First-principles data

We ran DFT-r2SCAN on tetragonal Hf4AlGe7 in I-4m2, #119 and found that its permittivity at 633 nm (ε1) is 7.1 and its permittivity at 633 nm (ε2) is 30.

When orthorhombic Y5Ni2Se2 in Cmce, #64 is calculated with DFT-r2SCAN, the permittivity at 633 nm (ε1) is 1.7 and the permittivity at 633 nm (ε2) is 13.

We ran DFT-r2SCAN on hexagonal SrCdSi in P6_3/mmc, #194 and found that its permittivity at 633 nm (ε1) is 6.3 and its permittivity at 633 nm (ε2) is 29.

We ran DFT-r2SCAN on orthorhombic BaCa2Ag2 in Cmc2_1, #36 and found that its permittivity at 633 nm (ε1) is -9.0 and its permittivity at 633 nm (ε2) is 5.3.

When Rh6CuZn5 in Immm is calculated with DFT-r2SCAN, the permittivity at 633 nm (ε1) is -2.0 and the permittivity at 633 nm (ε2) is 11.

When tetragonal Ca7Sb3O2 in I4/mmm, #139 is calculated with DFT-r2SCAN, the permittivity at 633 nm (ε1) is 6.2 and the permittivity at 633 nm (ε2) is 0.63.

When orthorhombic Sc6Zn2Ga in Immm, #71 is calculated with DFT-r2SCAN, the permittivity at 633 nm (ε1) is -5.0 and the permittivity at 633 nm (ε2) is 16.

When orthorhombic Ca2Cu2In in Cmmm, #65 is calculated with DFT-r2SCAN, the permittivity at 633 nm (ε1) is -10 and the permittivity at 633 nm (ε2) is 9.1.

We ran DFT-r2SCAN on tetragonal TiTaRhPt in I-4m2, #119 and found that its permittivity at 633 nm (ε1) is 2.3 and its permittivity at 633 nm (ε2) is 19.

When orthorhombic Pd3Ag4Au4 in Immm, #71 is calculated with DFT-r2SCAN, the permittivity at 633 nm (ε1) is -8.3 and the permittivity at 633 nm (ε2) is 13.

When tetragonal LaRh2Al2 in P4/nmm, #129 is calculated with DFT-r2SCAN, the permittivity at 633 nm (ε1) is 0.22 and the permittivity at 633 nm (ε2) is 19.

We ran DFT-r2SCAN on hexagonal Y3C2Bi in P6_3/mmc, #194 and found that its permittivity at 633 nm (ε1) is 8.2 and its permittivity at 633 nm (ε2) is 8.7.

When Sc2PtAg in Fm-3m is calculated with DFT-r2SCAN, the permittivity at 633 nm (ε1) is -2.3 and the permittivity at 633 nm (ε2) is 5.9.

We ran DFT-r2SCAN on Sc2NiRh in P4/mmm and found that its permittivity at 633 nm (ε1) is -3.7 and its permittivity at 633 nm (ε2) is 8.1.

We ran DFT-r2SCAN on rhombohedral Sc8Ge3Te4Se in R-3m, #166 and found that its permittivity at 633 nm (ε1) is 4.9 and its permittivity at 633 nm (ε2) is 14.

We ran DFT-r2SCAN on orthorhombic CaScSn2 in Amm2, #38 and found that its permittivity at 633 nm (ε1) is 9.1 and its permittivity at 633 nm (ε2) is 14.

We ran DFT-r2SCAN on orthorhombic Ni4Ge3Te in Pmm2, #25 and found that its permittivity at 633 nm (ε1) is -6.6 and its permittivity at 633 nm (ε2) is 16.

We ran DFT-r2SCAN on trigonal Ag3O in P-31m, #162 and found that its permittivity at 633 nm (ε1) is 8.1 and its permittivity at 633 nm (ε2) is 11.

When orthorhombic MgSi in Cmcm, #63 is calculated with DFT-r2SCAN, the permittivity at 633 nm (ε1) is 6.1 and the permittivity at 633 nm (ε2) is 10.

When rhombohedral La3Ni8Al in R3m, #160 is calculated with DFT-r2SCAN, the permittivity at 633 nm (ε1) is 2.5 and the permittivity at 633 nm (ε2) is 25.

When ZrNb3C4 in R-3m is calculated with DFT-r2SCAN, the permittivity at 633 nm (ε1) is -0.88 and the permittivity at 633 nm (ε2) is 9.0.

We ran DFT-r2SCAN on hexagonal LaPtP in P6_3/mmc, #194 and found that its permittivity at 633 nm (ε1) is 5.3 and its permittivity at 633 nm (ε2) is 9.6.

We ran DFT-r2SCAN on Sc2CSb in R-3m and found that its permittivity at 633 nm (ε1) is -0.86 and its permittivity at 633 nm (ε2) is 12.

When Y8Te4SeS3 in R-3m is calculated with r2SCAN+rVV10, the permittivity at 633 nm (ε1) is 0.20 and the permittivity at 633 nm (ε2) is 14.